DFT results

Within LAK, CdCuFTe (P4/nmm) is found to have a DOS near E_F (about ±0.2 eV) of 0.225 states/eV per atom.
CdHfO3 (Cmcm) was studied in r2SCAN, where its cell length a equals 3.133 Å, its lattice parameter b equals 10.17 Å, its cell length c equals 7.692 Å, its D_calc equals 9.185 g/cm3, its mean nearest-neighbour (NN) spacing equals 2.132 Å and its mean nearest-neighbour (NN) distance of cadmium for a coordination number of 8 equals 2.487 Å.
Within HSE06, HfCoP (P-6m2) is found to have a calculated bandgap energy of 0.0 eV.
C₄MoNb₂Ta (Pmmm) was studied in PBEsol, where its E_f equals -0.5 eV atom⁻¹.